Relaxed structures from a DFT study of these cases, among others:
- the reaction OH(surface) + HBr(g) → Br(surface) + H2O(g) on amorphous HfO2 with 6.7 OH per nm², after replacing 0.8 OH per nm² by Br
- the reaction OH(surface) + 1/2 Br2(g) → Br(surface) + 1/2 O2(g) + 1/2 H2(g) on amorphous HfO2 with 6.7 OH per nm², after replacing 0.8 OH per nm² by Br
- the reaction OH(surface) + HBr(g) → Br(surface) + H2O(g) on amorphous HfO2 with 6.7 OH per nm², after replacing 1.7 OH per nm² by Br
- the reaction OH(surface) + 1/2 Br2(g) → Br(surface) + 1/2 O2(g) + 1/2 H2(g) on amorphous HfO2 with 6.7 OH per nm², after replacing 1.7 OH per nm² by Br
- the reaction OH(surface) + HBr(g) → Br(surface) + H2O(g) on amorphous HfO2 with 6.7 OH per nm², after replacing 3.3 OH per nm² by Br
- the reaction OH(surface) + 1/2 Br2(g) → Br(surface) + 1/2 O2(g) + 1/2 H2(g) on amorphous HfO2 with 6.7 OH per nm², after replacing 3.3 OH per nm² by Br
- the reaction OH(surface) + HBr(g) → Br(surface) + H2O(g) on amorphous HfO2 with 6.7 OH per nm², after replacing 5.0 OH per nm² by Br
- the reaction OH(surface) + 1/2 Br2(g) → Br(surface) + 1/2 O2(g) + 1/2 H2(g) on amorphous HfO2 with 6.7 OH per nm², after replacing 5.0 OH per nm² by Br

They can include metastable forms and reference structures, such as a clean host or a free molecule. Learned potentials proposed many of the starting structures, and made any amorphous part.

The surface at one coverage (BrH13Hf28O62), relaxed in r2SCAN+rVV10 with the first 49 atoms held:
104
Lattice="11.0452 0 0 -0.3012 10.8186 0 0 0 32" pbc="T T F"
H 3.936 6.808 2
O 4.147 7.473 2.655
H 0.503 1.544 3.021
H 2.618 3.776 3.005
O 1.034 0.885 3.479
O 1.971 3.436 3.627
H 6.892 8.544 3.691
O 1.544 9.102 3.87
O 9.528 8.735 4.066
Hf 3.057 7.979 4.209
H 4.377 10.627 4.22
O 2.018 6.307 4.3
O 4.565 9.685 4.311
O 6.901 8.257 4.61
Hf -0.088 9.996 4.559
O 10.165 4.413 4.75
Hf 2.333 1.742 4.914
O 4.261 1.958 4.916
Hf 1.026 4.792 4.981
H 6.879 6.044 4.958
O 9.872 0.572 5.287
O 6.962 5.309 5.578
O 7.571 2.533 5.751
Hf 8.725 8.243 5.782
O 1.72 0.124 5.932
Hf 5.617 9.168 6.042
O 1.548 3.061 6.13
Hf 8.717 4.309 6.109
O 3.958 7.954 6.117
Hf 5.618 2.347 6.356
O 9.403 6.454 6.389
O 10.53 9.066 6.431
O 5.564 0.263 6.567
Hf 8.797 1.012 6.78
O 7.66 9.826 6.836
O 0.983 5.385 6.872
O 5.046 4.194 6.951
O 6.887 7.56 6.973
O 9.74 2.813 7.215
Hf 6.206 5.764 7.69
O 1.466 8.172 7.661
Hf 0.733 10.249 7.7
Hf -0.152 6.857 7.828
Hf 0.517 3.438 7.92
O 7.726 4.499 7.956
O 4.279 2.079 8.061
O 6.846 1.814 8.203
Hf 3.387 7.977 8.179
O 5.192 9.052 8.168
O 9.954 0.16 8.265
O 0.974 1.476 8.335
O 4.173 6.112 8.33
O 2.795 10.174 8.55
Hf 5.157 0.301 8.636
O 10.3 5.036 8.597
Hf 7.385 8.699 8.742
Hf 4.027 4.007 8.766
O 9.41 8.089 8.785
O 2.091 3.856 9.16
O 6.734 6.887 9.47
O 6.687 10.458 9.49
Hf 7.476 3.124 9.618
O 5.767 4.246 9.625
O 0.453 9.9 9.728
O 0.395 6.87 9.914
Hf 10.787 1.059 9.989
O -0.076 3.15 10.234
O 3.027 8.103 10.242
O 8.859 1.724 10.256
O 4.422 0.17 10.526
Hf 10.223 5.152 10.582
Hf 10.158 8.593 10.747
O 8.277 4.699 10.804
O 7.954 8.768 10.818
Hf 2.252 10.083 10.757
H 5.797 4.888 10.939
O 3.21 5.174 11.007
Hf 7.918 0.126 11.141
O 1.576 1.22 11.063
O 6.562 1.858 11.092
Hf 1.852 3.313 11.162
O 3.901 2.857 11.335
Hf 7.421 6.703 11.38
Hf 1.932 6.803 11.371
O 9.635 10.519 11.393
O 9.461 6.838 11.613
O 0.754 5.052 11.809
O 5.869 5.332 11.865
O 1.001 8.605 11.86
Hf 4.946 1.301 12.11
O 3.122 10.658 12.703
O 6.247 10.679 12.697
Hf 4.174 4.622 12.758
O 6.671 7.728 12.923
H 6.176 9.744 12.982
O 3.01 6.435 13.145
O 2.337 3.582 13.242
H 2.549 10.668 13.475
O 5.061 2.791 13.59
H 6.207 7.257 13.631
H 1.674 4.145 13.657
H 3.136 6.881 13.986
H 5.5 2.93 14.434
Br 5.115 5.489 15.12

The surface at one coverage (Br2H12Hf28O61), relaxed in r2SCAN+rVV10 with the first 49 atoms held:
103
Lattice="11.0452 0 0 -0.3012 10.8186 0 0 0 32" pbc="T T F"
H 3.936 6.808 2
O 4.147 7.473 2.655
H 0.503 1.544 3.021
H 2.618 3.776 3.005
O 1.034 0.885 3.479
O 1.971 3.436 3.627
H 6.892 8.544 3.691
O 1.544 9.102 3.87
O 9.528 8.735 4.066
Hf 3.057 7.979 4.209
H 4.377 10.627 4.22
O 2.018 6.307 4.3
O 4.565 9.685 4.311
O 6.901 8.257 4.61
Hf -0.088 9.996 4.559
O 10.165 4.413 4.75
Hf 2.333 1.742 4.914
O 4.261 1.958 4.916
Hf 1.026 4.792 4.981
H 6.879 6.044 4.958
O 9.872 0.572 5.287
O 6.962 5.309 5.578
O 7.571 2.533 5.751
Hf 8.725 8.243 5.782
O 1.72 0.124 5.932
Hf 5.617 9.168 6.042
O 1.548 3.061 6.13
Hf 8.717 4.309 6.109
O 3.958 7.954 6.117
Hf 5.618 2.347 6.356
O 9.403 6.454 6.389
O 10.53 9.066 6.431
O 5.564 0.263 6.567
Hf 8.797 1.012 6.78
O 7.66 9.826 6.836
O 0.983 5.385 6.872
O 5.046 4.194 6.951
O 6.887 7.56 6.973
O 9.74 2.813 7.215
Hf 6.206 5.764 7.69
O 1.466 8.172 7.661
Hf 0.733 10.249 7.7
Hf -0.152 6.857 7.828
Hf 0.517 3.438 7.92
O 7.726 4.499 7.956
O 4.279 2.079 8.061
O 6.846 1.814 8.203
Hf 3.387 7.977 8.179
O 5.192 9.052 8.168
O 10.013 0.159 8.215
O 4.153 6.149 8.349
O 1.009 1.5 8.377
O 10.312 5.064 8.646
O 2.766 10.201 8.564
Hf 5.258 0.353 8.665
Hf 4.051 3.961 8.832
O 9.367 8.084 8.804
Hf 7.329 8.717 8.782
O 2.05 4.093 9.178
O 6.715 6.867 9.416
Hf 7.423 3.182 9.582
O 5.802 4.397 9.614
O 6.726 10.45 9.613
O 0.431 9.842 9.757
Hf 10.727 1.033 9.977
O 0.409 6.884 9.993
O 8.822 1.755 10.148
O -0.053 3.128 10.214
O 2.96 8.15 10.27
O 4.435 0.171 10.507
O 3.814 2.752 10.587
Hf 10.316 5.112 10.635
Hf 10.015 8.543 10.713
Hf 2.298 10.165 10.656
O 8.323 4.688 10.782
O 6.436 1.929 10.924
O 7.866 8.554 10.922
O 1.511 1.188 11.082
Hf 1.9 3.237 11.068
O 3.437 5.273 11.172
Hf 7.453 6.508 11.222
Hf 7.854 0.386 11.321
Hf 2.043 6.707 11.349
O 9.509 10.457 11.282
O 9.486 6.766 11.666
O 0.914 4.965 11.821
Hf 4.726 1.605 11.969
O 0.924 8.586 12.01
O 6.044 6.132 12.526
O 3.339 0.026 12.669
O 6.209 0.121 12.651
O 3.043 3.083 12.928
Hf 4.463 5.067 12.895
H 0.857 8.799 12.947
O 5.571 3.297 13.02
H 6.542 3.26 13.098
H 5.587 10.129 13.055
O 3.029 6.763 13.162
H 2.629 0.304 13.257
Br 8.79 1.991 13.342
H 2.696 3.036 13.828
H 2.861 7.002 14.078
Br 4.079 5.046 15.467

The surface at one coverage (Br4H10Hf28O59), relaxed in r2SCAN+rVV10 with the first 49 atoms held:
101
Lattice="11.0452 0 0 -0.3012 10.8186 0 0 0 32" pbc="T T F"
H 3.936 6.808 2
O 4.147 7.473 2.655
H 0.503 1.544 3.021
H 2.618 3.776 3.005
O 1.034 0.885 3.479
O 1.971 3.436 3.627
H 6.892 8.544 3.691
O 1.544 9.102 3.87
O 9.528 8.735 4.066
Hf 3.057 7.979 4.209
H 4.377 10.627 4.22
O 2.018 6.307 4.3
O 4.565 9.685 4.311
O 6.901 8.257 4.61
Hf -0.088 9.996 4.559
O 10.165 4.413 4.75
Hf 2.333 1.742 4.914
O 4.261 1.958 4.916
Hf 1.026 4.792 4.981
H 6.879 6.044 4.958
O 9.872 0.572 5.287
O 6.962 5.309 5.578
O 7.571 2.533 5.751
Hf 8.725 8.243 5.782
O 1.72 0.124 5.932
Hf 5.617 9.168 6.042
O 1.548 3.061 6.13
Hf 8.717 4.309 6.109
O 3.958 7.954 6.117
Hf 5.618 2.347 6.356
O 9.403 6.454 6.389
O 10.53 9.066 6.431
O 5.564 0.263 6.567
Hf 8.797 1.012 6.78
O 7.66 9.826 6.836
O 0.983 5.385 6.872
O 5.046 4.194 6.951
O 6.887 7.56 6.973
O 9.74 2.813 7.215
Hf 6.206 5.764 7.69
O 1.466 8.172 7.661
Hf 0.733 10.249 7.7
Hf -0.152 6.857 7.828
Hf 0.517 3.438 7.92
O 7.726 4.499 7.956
O 4.279 2.079 8.061
O 6.846 1.814 8.203
Hf 3.387 7.977 8.179
O 5.192 9.052 8.168
O 9.97 0.169 8.267
O 0.99 1.471 8.319
O 4.165 6.149 8.349
O 10.287 5.082 8.641
O 2.816 10.227 8.573
Hf 5.176 0.339 8.665
Hf 7.338 8.708 8.74
Hf 4.037 3.976 8.835
O 9.362 8.09 8.773
O 2.059 4.081 9.195
O 6.724 6.872 9.414
O 6.684 10.451 9.54
Hf 7.431 3.173 9.581
O 5.813 4.362 9.616
O 0.454 9.841 9.729
Hf 10.782 1.059 10.001
O 0.394 6.921 9.962
O -0.035 3.143 10.077
O 8.844 1.748 10.245
O 2.985 8.159 10.229
O 4.466 0.197 10.628
O 3.828 2.808 10.612
Hf 10.309 5.108 10.63
Hf 2.309 10.154 10.643
Hf 10.048 8.545 10.68
O 8.3 4.693 10.813
O 1.675 1.165 10.917
O 7.877 8.649 10.873
O 6.505 1.88 11.014
Hf 7.912 0.222 11.163
Hf 1.859 3.238 11.154
O 3.485 5.351 11.192
Hf 7.459 6.546 11.225
Hf 2.057 6.741 11.341
O 9.578 10.464 11.301
O 9.476 6.796 11.634
O 0.947 5.058 11.728
Hf 4.756 1.767 11.969
O 0.919 8.603 11.96
O 6.075 6.203 12.536
O 3.136 3.203 12.941
H 6.6 3.524 12.906
Hf 4.456 5.191 12.949
H 0.888 8.915 12.873
Br 10.879 2.526 13.035
O 5.641 3.447 12.953
O 3.013 6.847 13.161
Br 2.938 10.689 13.372
Br 6.799 0.067 13.505
H 2.706 3.001 13.784
H 2.883 7.236 14.03
Br 4.191 5.189 15.505

The surface at one coverage (Br6H8Hf28O57), relaxed in r2SCAN+rVV10 with the first 49 atoms held:
99
Lattice="11.0452 0 0 -0.3012 10.8186 0 0 0 32" pbc="T T F"
H 3.936 6.808 2
O 4.147 7.473 2.655
H 0.503 1.544 3.021
H 2.618 3.776 3.005
O 1.034 0.885 3.479
O 1.971 3.436 3.627
H 6.892 8.544 3.691
O 1.544 9.102 3.87
O 9.528 8.735 4.066
Hf 3.057 7.979 4.209
H 4.377 10.627 4.22
O 2.018 6.307 4.3
O 4.565 9.685 4.311
O 6.901 8.257 4.61
Hf -0.088 9.996 4.559
O 10.165 4.413 4.75
Hf 2.333 1.742 4.914
O 4.261 1.958 4.916
Hf 1.026 4.792 4.981
H 6.879 6.044 4.958
O 9.872 0.572 5.287
O 6.962 5.309 5.578
O 7.571 2.533 5.751
Hf 8.725 8.243 5.782
O 1.72 0.124 5.932
Hf 5.617 9.168 6.042
O 1.548 3.061 6.13
Hf 8.717 4.309 6.109
O 3.958 7.954 6.117
Hf 5.618 2.347 6.356
O 9.403 6.454 6.389
O 10.53 9.066 6.431
O 5.564 0.263 6.567
Hf 8.797 1.012 6.78
O 7.66 9.826 6.836
O 0.983 5.385 6.872
O 5.046 4.194 6.951
O 6.887 7.56 6.973
O 9.74 2.813 7.215
Hf 6.206 5.764 7.69
O 1.466 8.172 7.661
Hf 0.733 10.249 7.7
Hf -0.152 6.857 7.828
Hf 0.517 3.438 7.92
O 7.726 4.499 7.956
O 4.279 2.079 8.061
O 6.846 1.814 8.203
Hf 3.387 7.977 8.179
O 5.192 9.052 8.168
O 9.974 0.163 8.235
O 1.016 1.471 8.32
O 4.167 6.136 8.402
O 2.818 10.203 8.576
Hf 5.156 0.304 8.668
O 10.317 5.077 8.68
Hf 4.041 3.93 8.796
O 9.382 8.097 8.797
Hf 7.372 8.711 8.751
O 2.093 4.062 9.191
O 6.714 6.895 9.437
Hf 7.432 3.19 9.58
O 5.782 4.359 9.617
O 6.658 10.435 9.571
O 0.444 9.902 9.7
O 0.422 6.937 9.942
Hf 10.754 1.056 9.951
O -0.014 3.122 10.035
O 8.83 1.747 10.186
O 3.048 8.177 10.246
O 4.401 0.308 10.6
O 8.292 4.765 10.73
Hf 10.338 5.093 10.699
Hf 10.163 8.589 10.74
Hf 2.243 10.137 10.715
O 3.785 2.945 10.761
H 4.41 6.049 10.771
O 7.93 8.688 10.894
O 1.558 1.17 11.042
O 6.52 1.897 11.028
Hf 1.799 3.206 11.113
Hf 7.932 0.228 11.169
Hf 7.567 6.623 11.23
O 9.597 10.524 11.31
Hf 1.937 6.978 11.421
O 3.785 5.806 11.472
O 1.156 5.103 11.593
O 9.563 6.809 11.657
O 0.957 8.695 11.826
Hf 4.798 1.758 11.99
O 6.264 6.341 12.636
H 6.653 3.558 12.831
Br 10.258 3.237 12.874
O 5.691 3.537 12.927
Hf 4.778 5.349 13.338
Br 3.087 10.587 13.308
Br 6.867 0.17 13.535
Br 2.867 3.209 13.672
Br 2.658 6.946 14.021
Br 5.376 5.414 15.766

The surface at one coverage (Br8H6Hf28O55), relaxed in r2SCAN+rVV10 with the first 49 atoms held:
97
Lattice="11.0452 0 0 -0.3012 10.8186 0 0 0 32" pbc="T T F"
H 3.936 6.808 2
O 4.147 7.473 2.655
H 0.503 1.544 3.021
H 2.618 3.776 3.005
O 1.034 0.885 3.479
O 1.971 3.436 3.627
H 6.892 8.544 3.691
O 1.544 9.102 3.87
O 9.528 8.735 4.066
Hf 3.057 7.979 4.209
H 4.377 10.627 4.22
O 2.018 6.307 4.3
O 4.565 9.685 4.311
O 6.901 8.257 4.61
Hf -0.088 9.996 4.559
O 10.165 4.413 4.75
Hf 2.333 1.742 4.914
O 4.261 1.958 4.916
Hf 1.026 4.792 4.981
H 6.879 6.044 4.958
O 9.872 0.572 5.287
O 6.962 5.309 5.578
O 7.571 2.533 5.751
Hf 8.725 8.243 5.782
O 1.72 0.124 5.932
Hf 5.617 9.168 6.042
O 1.548 3.061 6.13
Hf 8.717 4.309 6.109
O 3.958 7.954 6.117
Hf 5.618 2.347 6.356
O 9.403 6.454 6.389
O 10.53 9.066 6.431
O 5.564 0.263 6.567
Hf 8.797 1.012 6.78
O 7.66 9.826 6.836
O 0.983 5.385 6.872
O 5.046 4.194 6.951
O 6.887 7.56 6.973
O 9.74 2.813 7.215
Hf 6.206 5.764 7.69
O 1.466 8.172 7.661
Hf 0.733 10.249 7.7
Hf -0.152 6.857 7.828
Hf 0.517 3.438 7.92
O 7.726 4.499 7.956
O 4.279 2.079 8.061
O 6.846 1.814 8.203
Hf 3.387 7.977 8.179
O 5.192 9.052 8.168
O 9.938 0.177 8.25
O 0.986 1.466 8.316
O 4.156 6.139 8.345
O 2.793 10.229 8.512
Hf 5.209 0.325 8.61
O 10.341 5.107 8.713
Hf 4.034 3.94 8.802
O 9.374 8.111 8.789
Hf 7.344 8.681 8.77
O 2.086 4.032 9.201
O 6.743 6.864 9.445
Hf 7.412 3.215 9.613
O 5.785 4.33 9.585
O 6.678 10.447 9.59
O 0.397 9.879 9.707
Hf 10.709 1.066 9.951
O -0.032 3.127 10.044
O 0.419 7.009 10.015
O 2.95 8.216 10.213
O 8.784 1.77 10.258
O 4.444 0.212 10.5
Hf 2.249 10.174 10.62
O 3.784 2.853 10.737
Hf 10.348 5.097 10.725
Hf 10.068 8.598 10.702
O 8.29 4.768 10.761
O 7.902 8.638 10.891
O 1.509 1.169 11.005
Hf 1.815 3.181 11.148
Hf 7.864 0.261 11.21
O 6.451 1.947 11.17
Hf 7.528 6.595 11.328
O 9.525 10.521 11.299
Hf 1.946 7.002 11.457
O 1.233 5.128 11.552
O 9.529 6.813 11.616
Br 4.337 5.942 11.731
Hf 4.657 1.516 11.945
O 1.025 8.828 11.974
O 2.932 10.626 12.595
Br 10.416 3.309 12.904
Br 6.175 10.72 13.44
Br 3.058 2.835 13.666
Br 7.021 6.641 13.784
Hf 1.779 9.684 13.841
Br 2.009 7.066 14.189
Br 10.67 10.728 14.446
Br 3.143 10.057 15.894
